Calculated properties

amorphous SiO2 with 4.1 OH/nm², band of the rock of CH2 bonded to C and Si (mixed with the rock of CH3 bonded to C; rock of CH2 bonded to two C; one mode per cell) at the reacting site before the step O-H* + O-Si(nPr)Cl2* → (O)2Si(nPr)Cl* + HCl (earlier: Si(nPr)Cl3 binds at O-H and loses Cl as HCl), 1.5 nm² cell | DFT-PBEsol (remark: not checked against measurements; one small patch, and a learned potential made the glass) | infrared intensity (per cell, field normal to the surface) 3.9 km/mol